DFT results

DFT (r2SCAN) predicts that monoclinic Ag₂PO₃F in C2/c has an elastic constant C11 of 84.9 GPa, an elastic constant C12 of 61.4 GPa, an elastic constant C13 of 46.9 GPa, an elastic constant C22 of 75.1 GPa, an elastic constant C23 of 41.3 GPa and an elastic constant C33 of 61.7 GPa.
DFT (r2SCAN) gives Sr2NiPdGa4 in Amm2 an elastic constant C44 of 21.4 GPa, an elastic constant C55 of 25.9 GPa and an elastic constant C66 of 52.9 GPa.
r2SCAN+U+rVV10 gives monoclinic Rb₂FeI₄ (rubidium iron iodide) in P2₁ an elastic constant C44 of 5.9 GPa, an elastic constant C55 of 7.3 GPa, an elastic constant C66 of 2.8 GPa, an elastic constant C15 of -5.4 GPa, an elastic constant C25 of 0.2 GPa and an elastic constant C35 of 3.7 GPa.
DFT (r2SCAN) predicts that ScMg2TiCu4 in P4/mmm has an elastic constant C11 of 184 GPa, an elastic constant C12 of 33.5 GPa, an elastic constant C13 of 75.4 GPa, an elastic constant C33 of 145 GPa, an elastic constant C44 of 65.8 GPa and an elastic constant C66 of 27.4 GPa.